[TASK] V_O defect in the interface region of a-Al2O3 on a-SiO2, 0.5 Å from interface 1 in a-SiO2, coordinated by 1 Al and 1 Si (remark: one site in one model; the same calculation in HSE06 missed its lab check): transition level above valence band of amorphous Al2O3 (+2/0) = 1.30 eV